Simulation summary

When a Mo atom (bonded to 5 Cl, and to Al of the surface) of intact adsorbed MoCl5 on bare (111)-oriented aluminum surface (coverage 0.91 per nm²) is calculated with r²SCAN+rVV10 (remark: may be in another magnetic state), the shortest bond length Mo-Cl is 2.33 Å, the longest bond length Mo-Cl is 2.50 Å, the bond length Mo-Al (to the surface) is 2.75 Å and the height above the adsorbate-free surface's top heavy atom is 2.6 Å.